DFT results

## Al3 Li2 Ni1 Y3 (P-62m)
TM results
net spin moment: 0.10 μB per atom

## Ca1 Ge3 Mg4 (P4/mmm)
r²SCAN results
ρ: 3.378 g/cm3
avg. NN distance r_NN: 2.745 angstrom
unit-cell parameter a: 4.465 angstrom
lattice parameter c: 8.760 angstrom
mean Ca-site bond distance (CN = 16): 3.478 angstrom